DFT (PBEsol) predicts that cubic ordered SnAs<sub>0.75</sub>P<sub>0.25</sub> (space group Pm-3m) has a ΔH<sub>mix</sub> relative to SnP (Fm-3m) and SnAs (Fm-3m) of 10.53 meV atom⁻¹.
SevenNet-0 (machine-learned potential) gives tetragonal ordered SnAs<sub>0.5</sub>P<sub>0.5</sub> (space group P4/mmm) a ΔH<sub>mix</sub> relative to SnP (Fm-3m) and SnAs (Fm-3m) of 25.63 meV atom⁻¹.